Task: estimate the r2SCAN+rVV10 result for the reaction Ti(NMe2)4 → Ti(NMe2)3* + NMe2* (dissociative adsorption) on clean (110) surface of GaAs (surface cell area 1.35 nm²).
Answer: r(Ti-As), bond formed, in the product geometry 2.58 angstrom and r(N-Ga), bond formed, in the product geometry 1.86 angstrom